perovskite CaTiO3, (111) film at -2% biaxial strain, space group P21/c
functional: DD-PBE0 on r²SCAN+rVV10 geometries
remark: not checked against measurements
calculated VBM–CBM gap: 3.87 eV

CaHfO₃ crystallized in a perovskite lattice, (111) film at 0% biaxial strain, space group P21/c
functional: HSE06 on r²SCAN+rVV10 geometries
remark: not checked against measurements
calculated VBM–CBM gap: 6.08 eV

AbA-BaB-AbA polytype of 3-layer MoSe₂, sites lettered from the bottom, anions in capitals
functional: rev-vdW-DF2
remark: not checked against measurements
calculated VBM–CBM gap: 1.00 eV

(La, Nb) co-doped monoclinic ZrO₂ (P21/c) with 12.5% La and 12.5% Nb on the cation sites, stress-free, one quasi-random Zr24La4Nb4O64 cell
functional: HSE06
remark: not checked against measurements
calculated VBM–CBM gap (counting any defect levels): 4.53 eV

monoclinic P21/c Hf₀.₅Zr₀.₅O₂ with 6.25% cation-site Dy doping and 1.56% of O sites vacant for charge compensation, stress-free, one quasi-random Hf15Zr15Dy2O63 cell
functional: r²SCAN+rVV10
remark: not checked against measurements; 4f levels left out
calculated VBM–CBM gap (counting any defect levels): 4.15 eV

wurtzite GaN doped with 4.17% Dy on the cation sites, stress-free, one quasi-random Ga46Dy2N48 cell
functional: HSE06
remark: this method missed its lab check; 4f levels left out
calculated VBM–CBM gap (counting any defect levels): 3.21 eV

antipolar orthorhombic HfO₂ (space group Pbca) with substitutional calcium at 3.12% of cation sites, charge-compensating vacancies at 1.56% of O sites and uncompensated vacancies at another 1.56% of O sites, stress-free, one quasi-random Hf31CaO62 cell
functional: r2SCAN
remark: not checked against measurements
calculated VBM–CBM gap (counting any defect levels): 1.99 eV

wurtzite ZnO with Mg on 75% of the cation sites, stress-free, one quasi-random Mg36Zn12O48 cell
functional: HSE06 on r²SCAN+rVV10 geometries
remark: this method missed its lab check
calculated VBM–CBM gap (counting any defect levels): 4.34 eV

In-doped layered hexagonal Al₀.₆₇Sc₀.₃₃N (4.17% of cation sites, layers held flat), stress-free, one quasi-random Al30Sc16In2N48 cell
functional: HSE06 on r²SCAN+rVV10 geometries
remark: this method missed its lab check
calculated VBM–CBM gap (counting any defect levels): 2.82 eV

Pca2₁ ZrO₂, (011) film at +2% biaxial strain
functional: HSE06 on r²SCAN+rVV10 geometries
remark: not checked against measurements
calculated VBM–CBM gap: 5.47 eV

B-substituted rutile TiO₂ (12-f.u. supercell, 2 B_Ti, 1 oxygen vacancy), lowest arrangement found, stress-free, space group P1
functional: DD-PBE0 on r²SCAN+rVV10 geometries
remark: not checked against measurements; the rutile cell is partly reconstructed; the rutile cell can't hold a distortion that may lower it
calculated VBM–CBM gap: 3.58 eV

polar Pca2₁ phase of Hf₀.₅Zr₀.₅O₂ with 18.8 cat.% Sc and compensating vacancies on 4.69% of O sites, stress-free, one quasi-random Hf13Zr13Sc6O61 cell
functional: HSE06 on r²SCAN+rVV10 geometries
remark: not checked against measurements; the polar phase is strongly distorted; a more distorted form of the stress-free polar phase is lower
calculated VBM–CBM gap (counting any defect levels): 5.33 eV

TiO₂ (rutile phase, 8-f.u. supercell, 1 Ti replaced with Zr), stress-free, space group C2/m
functional: HSE06 on r²SCAN+rVV10 geometries
remark: not checked against measurements
calculated VBM–CBM gap: 3.53 eV

polar Pca2₁ phase of Hf₀.₅Zr₀.₅O₂ with 12.5 cat.% Y and compensating vacancies on 3.12% of O sites, (001) film at +2% biaxial strain, one quasi-random Hf14Zr14Y4O62 cell
functional: HSE06 on r²SCAN+rVV10 geometries
remark: not checked against measurements
calculated VBM–CBM gap (counting any defect levels): 5.24 eV

antipolar Pbca-HfO₂ with 6.25% of the host cations replaced by silicon, clamped to the polar phase's (111) plane at -2% biaxial strain, in its own lowest orientation, one quasi-random Hf30Si2O64 cell
functional: r²SCAN+rVV10
remark: not checked against measurements
calculated VBM–CBM gap (counting any defect levels): 4.46 eV

wurtzite GaN with In on 8.33% of the cation sites, stress-free, one quasi-random Ga44In4N48 cell
functional: HSE06
remark: this method missed its lab check
calculated VBM–CBM gap (counting any defect levels): 2.90 eV

wurtzite AlN with Mg on 16.7% of the cation sites and Ti on 16.7% of the cation sites, (0001) film at -1% biaxial strain, one quasi-random Al32Mg8Ti8N48 cell
functional: HSE06 on r²SCAN+rVV10 geometries
remark: this method missed its lab check
calculated VBM–CBM gap (counting any defect levels): 2.70 eV

tetragonal (P42/nmc) ZrO₂ co-doped with Al on 12.5% and Si on 6.25% of the cation sites, with compensating vacancies on 3.12% of the O sites, stress-free, one quasi-random Zr26Al4Si2O62 cell
functional: PBEsol
remark: not checked against measurements
calculated VBM–CBM gap (counting any defect levels): 3.79 eV

rock-salt Ga₀.₇₅Sc₀.₂₅N doped with 50 at.% Al (cation basis), stress-free, one quasi-random Al24Sc12Ga12N48 cell
functional: HSE06 on r²SCAN+rVV10 geometries
remark: this method missed its lab check
calculated VBM–CBM gap (counting any defect levels): 3.24 eV

ZrO₂:Ge in the polar orthorhombic phase at 6.25% cation substitution, the dopants filling adjacent (010) cation planes in turn, stress-free, Zr30Ge2O64 cell, uniform polarization reversal with oxygen crossing the cation planes, through Pbcm
functional: HSE06 on r²SCAN+rVV10 geometries
calculated VBM–CBM gap (at the transition state): 4.67 eV

non-polar orthorhombic (Pbcn) HfO2 with Sc on 6.25% of the cation sites, compensating vacancies on 1.56% of the O sites and uncompensated vacancies on 3.12% of the O sites, stress-free, one quasi-random Hf30Sc2O61 cell
functional: HSE06 on r²SCAN+rVV10 geometries
remark: not checked against measurements
calculated VBM–CBM gap (counting any defect levels): 2.07 eV

polar Pca2₁ phase of ZrO₂ with 3.12 cat.% Mg and compensating vacancies on 1.56% of O sites, (111) film at +3% biaxial strain, one quasi-random Zr31MgO63 cell
functional: PBEsol
remark: not checked against measurements; the polar phase is strongly distorted
calculated VBM–CBM gap (counting any defect levels): 3.75 eV

Sc-doped layered hexagonal AlN (8.33% of cation sites, layers held flat), clamped to the wurtzite phase's (0001) plane at 0% biaxial strain, one quasi-random Al44Sc4N48 cell
functional: LDA
remark: the same calculation in HSE06 missed its lab check
calculated VBM–CBM gap (counting any defect levels): 2.48 eV

rutile-based superlattice of TiO₂ and SiO₂ layered parallel to the (001) plane, 1 and 3 cation planes in turn, stress-free, space group Cmmm
functional: DD-PBE0 on r²SCAN+rVV10 geometries
remark: not checked against measurements
calculated VBM–CBM gap: 4.08 eV

In₂S₃ monolayer in the α-In₂Se₃ structural family, at +4% biaxial strain, relaxed from a polar start, fourfold metal below and sixfold above
functional: HSE06 on r²SCAN+rVV10 geometries
remark: not checked against measurements
calculated VBM–CBM gap: 1.80 eV

wurtzite ZnO with Li on 4.17% of the cation sites and Y on 4.17% of the cation sites, stress-free, one quasi-random Zn44Li2Y2O48 cell
functional: r2SCAN
remark: the same calculation in HSE06 missed its lab check
calculated VBM–CBM gap (counting any defect levels): 1.41 eV

wurtzite GaN with Zr on 12.5% of the cation sites and compensating vacancies on 4.17% of the cation sites, stress-free, one quasi-random Ga40Zr6N48 cell
functional: LDA
remark: the same calculation in HSE06 missed its lab check
calculated VBM–CBM gap (counting any defect levels): 1.71 eV

wurtzite GaN with Dy on 33.3% of the cation sites, stress-free, one quasi-random Ga32Dy16N48 cell
functional: HSE06
remark: this method missed its lab check; 4f levels left out
calculated VBM–CBM gap (counting any defect levels): 2.98 eV

a 4-layer stack of BN in Ab Ca Ac Cb stacking, sites lettered from the bottom, anions in capitals
functional: optB86b-vdW
remark: not checked against measurements
calculated VBM–CBM gap: 4.32 eV

perovskite (SrTiO₃)_8 containing 1 Ti-site Y and 1 O-site F, lowest arrangement found, stress-free, space group P1
functional: HSE06 on r²SCAN+rVV10 geometries
remark: not checked against measurements
calculated VBM–CBM gap: 3.79 eV

a stack of α-In2Se3-type Ga2Se3 (fourfold side up), α-In2Se3-type Ga2Se3 (fourfold side down) and α-In2Se3-type Ga2Se3 (fourfold side up) (bottom to top) in AcBbA BcCaB CbAaC stacking, sites lettered from the bottom, anions in capitals
functional: LDA
remark: not checked against measurements
calculated VBM–CBM gap: 0.70 eV

polar orthorhombic (space group No. 29) HfO₂ co-substituted with Al (6.25% of cation sites) and Sc (6.25% of cation sites) plus compensating O-site vacancies (3.12% of O sites), stress-free, one quasi-random Hf28Al2Sc2O62 cell
functional: r²SCAN+rVV10
remark: not checked against measurements
calculated VBM–CBM gap (counting any defect levels): 4.60 eV